Simulation summary

1. NiVTa (Imma, #74): DFT-r2SCAN states at the Fermi level 1.10 per eV per atom